Calculated properties

[r²SCAN+rVV10//rev-vdW-DF2] reaction Ti(N(CH3)2)2Cl2* → Ti(N(CH3)2)2Cl* + Cl* on Al-terminated γ-TiAl(110) precovered with 6.6 H per nm², cell cross-section 1.37 nm^2 (remark: the same calculation in rev-vdW-DF2 missed its lab check on clean surfaces' barriers; the energy of spin polarization is rev-vdW-DF2's; the layer rearranges into a lower form than its reference; counts from the reactant's rearranged layer; the slab's lower magnetic state isn't used): activation barrier from the adsorbed reactant = 0.66 eV
[r²SCAN+rVV10] layered hexagonal ZnO doped with 8.33 cat% Be, held flat, film constrained in plane to the (0001) net of the wurtzite phase, equibiaxial strain -3%, alloy modeled by one Zn44Be4O48 SQS: effective coordination number of Zn = 3.5, mean bond length of Zn = 1.919 Å, effective coordination number of Be = 3.0, mean bond length of Be = 1.537 Å, effective coordination number of O = 3.0, mean bond length of O = 1.836 Å
[r²SCAN on HSE06 geometries] wurtzite AlN in P63mc, Hf on Al's site next to a vacancy of N, charge -1, spin 1/2, about C1 symmetry, nucleus: Al with 4 N at 1.87 to 1.90 Å, 3.32 Å from the atom with the most spin: quadrupole coupling eQVzz/h of ²⁷Al = 1.83 MHz, net spin on the atom (in its Voronoi cell) = 0.002 electrons
[PBEsol ΔSCF on r²SCAN+rVV10 geometries] SiO2(101) (α-cristobalite, OSiMe3: 2.4 nm⁻², OH: 2.4 nm⁻²), O atom (in a molecule with no bond to the surface; bonded to H and P; donating an H bond to O; one of 2 alike) of intact adsorbed BuPO3H2, at a coverage of 0.61/nm² (remark: its lab check passed, but had no case like this; one of several forms of this termination): core-level O 1s binding energy (from the vacuum level of the adsorbate-free surface, calibrated to one measured line) = 537.72 eV, core-level O 1s binding-energy shift (relative to the substrate's own line) = 0.49 eV
[r²SCAN+rVV10] mono-H-terminated Si(100)-(2×1) (one H bonded to each dimer atom), etch step Cl2(g) → Cl (held as an anion, near the surface but with no covalent bond to it) + Cl (on its neighbour Si), with the surface's Si-Si parted (the first reaction of Cl2 near the Si-Si back bond of (*Si)2(*SiH)SiCl), 1.18 nm^2 surface supercell (remark: a structure isn't fully relaxed): Cl-Cl distance at the transition state (a bond that the reaction breaks) = 2.78 Å, lower bound on the transition state's imaginary frequency = 52 cm-1
[LC-ωPBE-D3(BJ)/SMD//B3LYP-D4] cleavage of SiH2(SiH3)-H at the Si-H bond by OH⁻ in the presence of N(CH3)4⁺ in aqueous solution, as a model of silicon, 3 additional explicit water molecules, 1 M preassociated etchant, associative pathway (remark: this method missed its lab check; the change with temperature is unreliable): log10 of the Eyring rate per bond in s⁻¹ (80 °C, 1 mol/L of preassociated etchant) = 1.8
[CCSD(T)//ωB97X-D3(BJ)] the gas-phase ligand exchange SnCl2 + BBr3 → SnBrCl + BBr2Cl (remark: not checked against measurements; its basis overbinds saddles with such heavy atoms, so the barrier is probably too low): transition-state enthalpy at 298 K (relative to the separated reactants, singlet path, step 1 of 2) = -15.5 kJ/mol
[harmonic transition-state theory on r²SCAN+rVV10//rev-vdW-DF2] the reaction Al(CH3CH(CH2)CH3)(Cp)* → Al(Cp)* + CH3CH(CH2)CH3* on Al-terminated Al3Ti(110) (remark: the same calculation in rev-vdW-DF2 missed its lab check on barriers; no saddle, as the path falls straight to the products): log10 of the forward rate constant in s⁻¹ (200 °C) = 10.5, log10 of the forward rate constant in s⁻¹ (300 °C) = 10.9, log10 of the forward rate constant in s⁻¹ (400 °C) = 11.1, log10 of the backward rate constant in s⁻¹ (300 °C, per site at unit coverages) = 10.0
[r²SCAN+rVV10] AlInSe3 quintuple layer of α-In2Se3 type (Se-In-Se-Al-Se from the top), uniform switching at fixed lattice from fourfold-below, sixfold-above, s = path length summed over all atoms, polar form having its fourfold metal below (remark: not checked against measurements): energy relative to the start at s = 4.73 Å = 193.9 meV per 5-atom cell
[HSE06] cubic Sc2O3 in Ia-3, N on O's site, net spin 2 μB at charge +3 and 1 μB at charge +2 (remark: one charge is never the lowest (negative U)): transition level above valence band (+3/+2) = 1.16 eV, transition level below conduction band (+3/+2) = 4.55 eV
[r²SCAN+rVV10 + harmonic transition-state theory on rescaled r²SCAN geometries and vibrations] CTa2 in P-3m1, F hopping between interstitial positions, highest-D direction, (001) in-plane, exposed to HF and H2 each at 1 bar, Henrian behavior and no compound precipitation assumed (remark: not checked against measurements; one saddle of the network is mostly a move of host atoms, with an assumed prefactor): log10 of the permeability in atoms/(m s) (100 °C) = -30.4, log10 of the permeability in atoms/(m s) (400 °C) = -9.1, log10 of the permeability in atoms/(m s) (800 °C) = 0.8
[HSE06] zinc-blende ZnS in F-43m, Ti on Zn's site (remark: less sure for a partly filled d or f shell; the host's gap may be too narrow; this method missed its lab check): transition level above valence band (+2/+1) = 0.61 eV, transition level below conduction band (+2/+1) = 2.77 eV, transition level above valence band (+1/0) = 1.88 eV, transition level below conduction band (+1/0) = 1.49 eV
[LAK on r²SCAN geometries] non-crystalline In–Ga–Zn oxide with [In]:[Ga]:[Zn] = 1:1:4, O atom (bonded to 1 In and 3 Zn at 1.87 to 2.24 Å), undefected host, quenched structure no. 5 (remark: such values missed their lab check; a learned potential made the glass; the sign means little, as η is near 1): quadrupole coupling C_Q of ¹⁷O = -1.92 MHz
[RPBE//rev-vdW-DF2] decomposition of AlH(CH3)2* to AlH(CH3)* + CH3* on F-covered Al/Ir-terminated IrAl(110) at 9.8 F/nm², cell cross-section 1.02 nm^2 (remark: the surface itself rearranges; the layer rearranges into a higher form than its reference, and a lower one may exist; an adsorbed state may be short-lived; the layer has a lower arrangement that the search missed; the saddle has no imaginary mode on a rigid slab; the search may have missed a lower arrangement of the layer; may include a further rebuilding of the surface): reverse activation barrier from the separately adsorbed products = 0.88 eV
[all-electron r²SCAN ΔSCF on r²SCAN+rVV10 geometries] gaseous bis(cyclopentadienyl)osmium (OsCp2), C atom (bonded to H, 2 C and Os; one of 10 alike), molecule in isolation (remark: its lab check passed, but lacked some of these elements): core-level C 1s binding-energy shift (relative to C bonded to 4 H in gaseous CH4) = -0.69 eV
[r2SCAN] TiSi2 in Cmcm, Ni migration by the vacancy mechanism, on Si's site, paired with a vacancy of Si, axes a < c < b: Bader charge of Ni (in the lowest state) = -0.53 e, magnetic moment of Ni (in the lowest state) = 0 μB, relaxation volume (in the lowest state) = -6.9 Å³, shortest Ni-Si distance (in the lowest state) = 2.38 Å, shortest Ni-Ti distance (in the lowest state) = 2.64 Å